First-principles data

The O-S pair (O$_{\mathrm{N}}$–S$_{\mathrm{N}}$) in wurtzite aluminum nitride [P6$_3$mc, #186] (charge +1, spin 1/2, about C1 symmetry, nucleus: Al with 3 N at 1.88 to 1.91 Å and 1 O at 2.04 Å, 2.69 Å from the atom with the most spin) was studied in hybrid DFT (HSE06) (remark: this charge is never the stable one; the isotropic part lacks core polarization), where its principal ²⁷Al hyperfine value (smallest in size) equals 99.0 MHz, its principal ²⁷Al hyperfine value (middle in size) equals 99.7 MHz and its principal ²⁷Al hyperfine value (largest in size) equals 148 MHz.